Q: What does LAK on r²SCAN geometries give for an In atom (neighbours O at 2.13, 2.16, 2.19, 2.20, 2.22 and 2.53 Å; nearest metal Zn at 3.24 Å; 5.16 Å from the defect) at an O vacancy holding one H (charge 0; as H on metal; the missing O was bonded to 2 In and 1 Zn; nearest metals In at 1.9 Å, Zn at 2.0 Å, In at 2.5 Å, Ga at 3.3 Å and In at 3.5 Å) in amorphous In-Ga-Zn-O (In:Ga:Zn = 3:1:1) (remark: not checked against measurements; a learned potential made the glass; it may ionize in a larger cell; the isotropic part lacks core polarization; this form is never the stable one in HSE06)?
A: The a<sub>iso</sub>(¹¹⁵In) is 115 MHz, the smallest-magnitude principal value of the ¹¹⁵In hyperfine tensor is 112 MHz, the second-strongest principal hyperfine coupling to the indium-115 nucleus is 113 MHz and the principal hyperfine parameter A<sub>ii</sub> of ¹¹⁵In (largest in magnitude) is 120 MHz.

Q: What does r²SCAN give for an In atom (neighbours O at 2.12, 2.12, 2.15 and 2.23 Å; H at 2.29 Å; nearest metal Ga at 3.10 Å; 2.07 Å from the defect) with the most spin in its sphere at an O vacancy holding one H (charge 0; as H on metal; the missing O was bonded to 2 In and 1 Ga; nearest metals Ga at 2.0 Å, In at 2.1 Å, In at 2.2 Å, In at 3.2 Å and Zn at 3.3 Å) in amorphous In-Ga-Zn oxide (In:Ga:Zn = 1:2:1) (remark: not checked against measurements; a learned potential made the glass; it may ionize in a larger cell; this method's Ga and In couplings were 30 to 70% too small in two measured radicals; the isotropic part lacks core polarization; this form is never the stable one in HSE06)?
A: The a<sub>iso</sub>(¹¹⁵In) is 3712 MHz, the smallest-magnitude principal value of the ¹¹⁵In hyperfine tensor is 3658 MHz, the second-strongest principal hyperfine coupling to the indium-115 nucleus is 3662 MHz and the principal hyperfine parameter A<sub>ii</sub> of ¹¹⁵In (largest in magnitude) is 3817 MHz.

Task: estimate the r²SCAN result for an In atom (neighbours O at 2.07, 2.12, 2.17, 2.18 and 2.20 Å; nearest metal In at 3.29 Å; 6.44 Å from the defect) at an O vacancy holding one H (charge 0; as H on metal; the missing O was bonded to 2 In and 1 Zn; nearest metals In at 2.0 Å, Zn at 2.1 Å, In at 2.6 Å, Ga at 3.2 Å and Ga at 3.3 Å) in a-InGaZnO<sub>4</sub> (cooling rate 270 K/ps) (remark: not checked against measurements; a learned potential made the glass; it may ionize in a larger cell; this method's Ga and In couplings were 30 to 70% too small in two measured radicals; the isotropic part lacks core polarization; this form is never the stable one in HSE06).
Answer: a<sub>iso</sub>(¹¹⁵In) 266 MHz, smallest-magnitude principal value of the ¹¹⁵In hyperfine tensor 263 MHz, second-strongest principal hyperfine coupling to the indium-115 nucleus 263 MHz and principal hyperfine parameter A<sub>ii</sub> of ¹¹⁵In (largest in magnitude) 271 MHz

Q: What does HSE06 on r²SCAN geometries give for an In atom (neighbours O at 2.05, 2.11, 2.11, 2.12 and 2.13 Å; nearest metal Zn at 2.94 Å; 5.02 Å from the defect) at an O vacancy with one H 3.4 Å away (charge 0; as H on metal; the missing O was bonded to 2 Ga and 1 Zn; the metals nearest to the vacant site are Ga at 1.3 Å, Ga at 2.0 Å, Zn at 2.6 Å, Zn at 3.1 Å and Zn at 3.4 Å) in amorphous In-Ga-Zn-O (In:Ga:Zn = 1:1:2) (remark: not checked against measurements; a learned potential made the glass; this method's Ga and In couplings were 30 to 70% too small in two measured radicals; the isotropic part lacks core polarization; this form is never the stable one in HSE06)?
A: The a<sub>iso</sub>(¹¹⁵In) is 88.0 MHz, the smallest-magnitude principal value of the ¹¹⁵In hyperfine tensor is 84.0 MHz, the second-strongest principal hyperfine coupling to the indium-115 nucleus is 85.0 MHz and the principal hyperfine parameter A<sub>ii</sub> of ¹¹⁵In (largest in magnitude) is 95.0 MHz.

Task: estimate the r²SCAN result for an In atom (neighbours O at 2.09, 2.09, 2.11, 2.20 and 2.26 Å; nearest metal Zn at 3.21 Å; 4.7 Å from the defect) at an O vacancy holding one H (charge 0; as H on metal; the missing O was bonded to 3 In; nearest metals In at 2.0 Å, In at 2.3 Å, Zn at 2.8 Å, In at 2.8 Å and Zn at 3.2 Å) in amorphous In-Zn oxide (In:Zn = 1:1) (remark: not checked against measurements; a learned potential made the glass; it may ionize in a larger cell; this method's Ga and In couplings were 30 to 70% too small in two measured radicals; the isotropic part lacks core polarization; this form is never the stable one in HSE06).
Answer: a<sub>iso</sub>(¹¹⁵In) 86.7 MHz, smallest-magnitude principal value of the ¹¹⁵In hyperfine tensor 84.7 MHz, second-strongest principal hyperfine coupling to the indium-115 nucleus 84.8 MHz and principal hyperfine parameter A<sub>ii</sub> of ¹¹⁵In (largest in magnitude) 90.4 MHz

Task: estimate the r²SCAN result for an In atom (neighbours O at 2.09, 2.11, 2.16, 2.18, 2.22 and 2.29 Å; nearest metal Ga at 2.88 Å; 4.66 Å from the defect) at an O vacancy with one H 2.5 Å away (charge 0; as H on metal; the missing O was bonded to 1 In and 3 Ga; the metals nearest to the vacant site are Ga at 1.8 Å, Ga at 2.0 Å, Ga at 2.3 Å, In at 2.6 Å and Ga at 3.2 Å) in amorphous ternary oxide containing indium and gallium in a mole ratio of 1 to 2 (remark: not checked against measurements; a learned potential made the glass; this method's Ga and In couplings were 30 to 70% too small in two measured radicals; the isotropic part lacks core polarization; this form is never the stable one in HSE06).
Answer: a<sub>iso</sub>(¹¹⁵In) 62.5 MHz, smallest-magnitude principal value of the ¹¹⁵In hyperfine tensor 61.4 MHz, second-strongest principal hyperfine coupling to the indium-115 nucleus 61.7 MHz and principal hyperfine parameter A<sub>ii</sub> of ¹¹⁵In (largest in magnitude) 64.5 MHz

Task: estimate the r²SCAN result for the metal with the most spin at an O vacancy holding one H (charge 0; with one electron trapped on metals) in amorphous ternary oxide containing indium and zinc in a mole ratio of 5 to 1 (remark: not checked against measurements; a learned potential made the glass; this method's Ga and In couplings were 30 to 70% too small in two measured radicals; the isotropic part lacks core polarization; such forms are almost never the stable ones; most sites may ionize in a larger cell; some sites ionize in HSE06; some sites have a separate and much higher structure than the next lower charge's).
Answer: mean ¹¹⁵In Fermi-contact coupling over 7 sites that are In 2807 MHz, isotropic hyperfine coupling constant (hfcc) of indium-115, minimum for the 7 sites in which that atom is indium 1218 MHz, Fermi-contact term of the ¹¹⁵In hyperfine interaction (highest value among 7 sites where that atom is In) 4160 MHz and variation (1σ) of the isotropic hyperfine coupling constant of the ¹¹⁵In nucleus over 7 sites where that metal is In 1108 MHz

Q: What does r²SCAN give for an In atom (neighbours O at 2.07, 2.13, 2.16, 2.17 and 2.22 Å; nearest metal Ga at 2.97 Å; 5.39 Å from the defect) at an O vacancy with one H 3.9 Å away (charge 0; as H on metal; the missing O was bonded to 2 Ga and 1 Zn; the metals nearest to the vacant site are Zn at 1.4 Å, Ga at 1.9 Å, Ga at 2.3 Å, Zn at 3.1 Å and Zn at 3.7 Å) in amorphous In-Ga-Zn-O (In:Ga:Zn = 1:3:2) (remark: not checked against measurements; a learned potential made the glass; this method's Ga and In couplings were 30 to 70% too small in two measured radicals; the isotropic part lacks core polarization; this form is never the stable one in HSE06)?
A: The a<sub>iso</sub>(¹¹⁵In) is 36.8 MHz, the smallest-magnitude principal value of the ¹¹⁵In hyperfine tensor is 34.6 MHz, the second-strongest principal hyperfine coupling to the indium-115 nucleus is 34.7 MHz and the principal hyperfine parameter A<sub>ii</sub> of ¹¹⁵In (largest in magnitude) is 41.2 MHz.